α-cristobalite SiO2(101) with 4.9 single silanols per nm², band of the bend of OH bonded to Si (mixed with the symmetric Si-O stretch of OH bonded to Si; the 3rd highest in wavenumber of 3 such; one mode per cell) at the reacting site after the step Si-O-H* + HfCl4 → Si-O-HfCl3* + HCl (earlier: SiCl4 binds at O-H and loses Cl as HCl, then H2O replaces the grafted group's Cl with OH, releasing HCl (three times)), 1.6 nm² cell by rev-vdW-DF2 (remark: not checked against measurements; the product may have lower forms) => infrared intensity I$_{⊥}$ (per cell, field perpendicular to the surface plane) 8.6 km/mol